1. splitting of surface-bound CH₃OH into surface-bound CH₃O and one hydrogen adatom on iridium (211) precovered with methylcyclopentadienyl at an areal density of 1.6 nm⁻², lateral cell area: 1.82 nm²: harmonic transition-state theory on r²SCAN+rVV10//rev-vdW-DF2 (remark: the same calculation in rev-vdW-DF2 missed its lab check on clean surfaces' barriers) log10 k_f(200 °C) in s⁻¹ 9.3, log10 k_f(300 °C) in s⁻¹ 9.9, log10 k_f(400 °C) in s⁻¹ 10.4, log10 of the reverse rate constant in s⁻¹ at 300 °C, per site at unit coverages 1.8
2. 4H-SiC(0001̄) fully terminated with F, one per surface C atom, etch step F(g) → F (on its neighbour Si), with the surface's C-Si parted (the first reaction of F• near the C-Si back bond of (*Si)3CF), A = 0.98 nm² per surface cell: r²SCAN+rVV10 (remark: this method missed its lab check on barriers; another bond may react more easily; on the hexagonally stacked one of this polytype's two terraces; semilocal DFT tends to lower or remove radicals' barriers) intrinsic activation energy (relative to the adsorbed reactant) 0.06 eV, apparent activation barrier relative to the separated reactants -0.05 eV, reverse reaction barrier 2.30 eV
3. amorphous 2:1:2 indium-gallium-zinc oxide, O atom (bonded to 1 Ga and 3 Zn; 2.61 Å from the defect) at interstitial H (charge +1; as a hydroxyl; nearest metals Zn at 2.4 Å, In at 2.7 Å, In at 2.7 Å, In at 2.8 Å and Zn at 2.9 Å): HSE06 on r²SCAN geometries (remark: such values missed their lab check; a learned potential made the glass; the sign means little, as η is near 1) ¹⁷O C_Q 2.04 MHz
4. Si₃N₄, silicon recoil atom, β-Si₃N₄ structure, PKA coordinated by 4 N, 182-atom supercell, 0 K, recoil direction ~3° from [0001] and 31° from the direction to a bonded neighbor, impact parameter 0.1 Å with the Si atom 2.9 Å ahead: r²SCAN molecular dynamics maximum excursion d_max of the primary knock-on atom (PKA) following a recoil of 11.9 eV 1.07 Å, maximum excursion d_max of the primary knock-on atom (PKA) following a recoil of 17.2 eV 1.54 Å, maximum excursion d_max of the primary knock-on atom (PKA) following a recoil of 20.6 eV 1.75 Å, maximum excursion d_max of the primary knock-on atom (PKA) following a recoil of 24.8 eV 1.97 Å, maximum excursion d_max of the primary knock-on atom (PKA) following a recoil of 29.7 eV 2.12 Å, maximum excursion d_max of the primary knock-on atom (PKA) following a recoil of 35.7 eV 2.21 Å
5. the reaction Mo(PhEt)2* → Mo(cyclo[C(CHCH3)CHCHCHCHCH])(PhEt)* + H* on Mo(110) precovered with 9.1 CO per nm², 1.75 nm² cell, PhEt: ethylbenzene: harmonic transition-state theory on rev-vdW-DF2 (remark: this method missed its lab check on clean surfaces' barriers; includes a transfer of charge that depends on the cell, and is probably overstated; may be too fast, as any rise to the separated fragments isn't counted) log10 k_f(200 °C) in s⁻¹ 7.1, log10 k_f(300 °C) in s⁻¹ 7.8, log10 k_f(400 °C) in s⁻¹ 8.4
6. an isolated pair of neutral Hf and Tl atoms, lowest electronic state found, classical scattering by the repulsive part of the potential, by centre-of-mass energy: scalar-relativistic r²SCAN (remark: not checked against measurements) transport cross section at 100 eV 5.81 Å², transport cross section at 300 eV 3.78 Å², transport cross section at 1000 eV 2.24 Å², transport cross section at 3000 eV 1.31 Å²
7. magnesium oxide (MgO), (Ga_Mg + Ti_Mg) complex, charge-state-specific ground-state geometry: DD-r²SCAN (remark: the pair may not be bound; the supercell may bias an open shell's anisotropy; not checked against measurements) lowest (most negative or least positive) strain derivative of the formation energy among defect orientations, (001) biaxial tension, charge state +2, Fermi level at the valence band maximum -73 meV/%, (dE_f/dε_∥)_max over orientations, (001) biaxial strain, tension positive, q = +2, E_F = E_VBM -36 meV/%, rate of change of the formation energy with uniaxial-stress tensile strain along [110], q = +2, Fermi energy at the valence band edge, lowest value over orientations -37 meV/%, strain coefficient of the formation energy (tension positive) for uniaxial loading along [110] with free lateral relaxation, most positive over orientations, charge +2, Fermi level at E_V -17 meV/%
8. amorphous 5:1:6 indium-gallium-zinc oxide, O atom (bonded to 2 In, 1 Ga and 1 Zn; 2.63 Å from the defect) at an O vacancy with one H 2.5 Å away (charge -1; as H on metal; the missing O was bonded to 3 In; the metals nearest to the vacant site are In at 1.9 Å, In at 2.2 Å, In at 2.4 Å, In at 2.5 Å and Ga at 3.6 Å): r²SCAN (remark: not checked against measurements; a learned potential made the glass; it may ionize in a larger cell; metals trap two of the electrons, and in HSE06 such forms are almost never as stable as charge +1; includes a lasting rearrangement of the glass; without the cell's charged background, about 0.2 eV higher per unit of positive charge; with the core hole its sign may differ) O 1s XPS binding energy shift (initial-state approximation) referenced to the mean of all O sites in the defect-free film 0.53 eV, change in the atom's initial-state O 1s binding energy on introducing the defect 0.17 eV